{"formula": "α-cristobalite SiO2(101) with 4.9 single silanols per nm²", "case": "reaction O-H* + Hf(OMe)4 → O-Hf(OMe)3* + MeOH (first ligand exchange), 1.63 nm² cell", "xc": "ωB97M-V//r2SCAN+rVV10", "remark": "not checked against measurements", "pre-reaction adsorption energy, negative when bound [eV]": -1.37, "reaction energy ΔE, separated reactants → separated products [eV]": -1.18, "reaction energy ΔE, separated reactants → adsorbed products (before desorption) [eV]": -2.04, "energy needed to release the adsorbed product into the gas phase [eV]": 0.87}
{"formula": "Si0.5Ge0.5(100)-2×1 capped with one F per dimer atom", "case": "etch step F2(g) → F (on a further Ge) + F (on its neighbour Si and the site's own Ge), with the surface's Si-Ge (the named bond) parted (the first reaction of F2 near the Ge-Si back bond of (*Si)2(*SiF)GeF), at a site where one Si atom starts bonded to Si at 2.35, Ge at 2.39, Ge at 2.40, Ge at 2.40 Å, 1.22 nm² cell", "xc": "r2SCAN+rVV10", "remark": "not checked against measurements; one random arrangement of the alloy", "binding energy of the reactant on the surface before reaction (negative if bound) [eV]": -0.28, "reaction energy relative to the separated reactants [eV]": -5.06}
{"formula": "Si(110), with one F on each top Si atom", "case": "etch step (*Si)(*SiF)2SiF + HF(g) → (*Si)(*SiF)SiF2 + *SiHF (HF breaking the Si-Si chain bond), 1.25 nm² cell", "xc": "rev-vdW-DF2//r2SCAN+rVV10", "remark": "not checked against measurements", "initial-state adsorption energy E_ad (negative for binding) [eV]": -0.20, "product energy relative to the separated reactants [eV]": -0.18}
{"formula": "β-Si3N4(0001) functionalized with 6.0 NH2 and 6.0 NH per square nanometer", "case": "reaction N-H* + SiH2(NHtBu)2 → N-SiH(NHtBu)2* + H2 (first ligand exchange), computational cell spanning 1.50 nm^2", "xc": "HSE06-D3(BJ)//r2SCAN+rVV10", "remark": "not checked against measurements", "reactant E_ad (negative for exothermic adsorption) [eV]": -0.70, "overall reaction energy ΔE (isolated reactants → isolated products) [eV]": -1.14, "ΔE (separated reactants → adsorbed products, before desorption) [eV]": -1.23, "energy change on desorption of the product molecule (adsorbed → gas) [eV]": 0.09}
{"formula": "4H-SiC (11-20) surface with the remaining sites H-covered", "case": "reaction H(g) + NH2* → NH* + H2(g) (abstraction by a radical) at a surface Si atom, H on an adjacent C, 1.07 nm² surface cell", "xc": "ωB97M-V//r2SCAN+rVV10", "remark": "not checked against measurements", "pre-reaction adsorption energy, negative when bound [eV]": 0.05, "reaction energy ΔE, separated reactants → separated products [eV]": 0.30, "reaction energy ΔE, separated reactants → adsorbed products (before desorption) [eV]": 0.23, "energy needed to release the adsorbed product into the gas phase [eV]": 0.07}